Formula & Case & Functional & Remark & XPS chemical shift of Mg 2p3/2 from the substrate component [eV] \\
\hline
clean MgO(100) & surface Mg atom (bonded to 5 O; 2.2 Å below the adsorbate-free surface's top heavy atom) beside reacted SiMe3Cl (split into C3H9Si (on O) and Cl (on Mg)), at a coverage of 0.71/nm² & HSE06 ΔSCF on r2SCAN+rVV10 geometries & its lab check passed, but had no case like this; other products may be lower & 0.52 \\